NiTeSe (space group No. 156) was studied in r2SCAN+rVV10, where its N(E) within ~0.4 eV of E_F equals 0.451 states/eV per atom.

Within GGA-PBE, TaNb2N3 (space group No. 38) is found to have a N(E) within ~0.4 eV of E_F of 0.104 states/eV per atom.